Q: What does PET-OMat-S (machine-learned potential) give for Al1 Ti1 W1 (space group Cmcm)?
A: The ΔE_f is -0.1 eV atom⁻¹.

Q: What does r²SCAN give for Ag1 Au3 Pd4 (space group R-3m)?
A: The ΔE_f is -0.1 eV atom⁻¹.

Task: estimate the SevenNet-0 (machine-learned potential) result for Ca2 O7 Ta2 (space group C2/m).
Answer: ΔE_f -3.1 eV atom⁻¹

Task: estimate the SevenNet-l3i5 (machine-learned potential) result for Cs5AuO2Te (space group P4/mmm).
Answer: ΔE_f -1.0 eV atom⁻¹

Task: estimate the PET-OMat-S (machine-learned potential) result for Cd1 Li2 Te4 Th1 (space group P2/m).
Answer: ΔE_f -0.9 eV atom⁻¹

Task: estimate the HSE06 result for Mo1 Ni1 Ru2 (space group P-6m2).
Answer: ΔE_f 0.2 eV atom⁻¹

Q: What does PBEsol give for V4SiC2S (space group P-6m2)?
A: The ΔE_f is -0.7 eV atom⁻¹.

Task: estimate the LDA result for Ag2 Li1 Sb1 Te4 (space group I-42m) (remark: doubtful: it includes the strain energy of another functional's geometry).
Answer: ΔE_f -0.1 eV atom⁻¹